1. Ca4GeN4 [P21/c, No. 14], interstitial Zn atom (Zn_{i}): r2SCAN, against HSE06's band edges donor ionization energy 1.05 eV, distance of the deepest charge transition level from the closer band edge 1.05 eV
2. Sb2AsSe2 [C2/m, No. 12]: r2SCAN+D4 exfoliation energy 27.9 meV/Å²
3. BaCuZn2 [Cmcm], (112) surface: r2SCAN meta-GGA work function φ 2.81 eV
4. Ru2FeSn [Fm-3m]: r2SCAN meta-GGA formation energy from the elements -0.10 eV atom⁻¹
5. germanium telluride [Cmcm, No. 63]: HSE06 hybrid DFT calculated energy gap 0.00 eV; vs observed: GeTe (R3m): optical gap = 0.8 eV (crystalline, approximate absorption edge, probably Burstein-shifted above the true gap)
6. Pb23HgO24 [Amm2, No. 38]: r2SCAN+rVV10 bulk elastic modulus 31 GPa
7. SrCu2GeSe4(010) slab [Ama2, No. 40]: r2SCAN meta-GGA γ_surf 0.48 J/m²
8. MnAu3In20Se32 [Fmm2]: r2SCAN+rVV10 G-modulus 15 GPa, Young's modulus of elasticity 38 GPa
9. Al2SnO5 [C2/c, No. 15]: r2SCAN+rVV10 calculated energy gap 4.12 eV
10. AgGe3Te4 [Pm, No. 6]: r2SCAN+rVV10 crystal density 6.73 g/cm3, signed distance to the hull of all other phases (positive above) 27 meV/atom, E_coh 3.19 eV atom⁻¹, density of states at the Fermi energy 0.34 per eV per atom
11. HfZrIr(010) slab [Pnma, No. 62]: r2SCAN meta-GGA (remark: on (010), with the saddle 0.84 eV below the gas) E_a(H2O(g) dissociative adsorption, r2SCAN) 0.00 eV
12. WNiP2 [P63/mmc, No. 194]: r2SCAN meta-GGA formation energy from the elements -0.51 eV atom⁻¹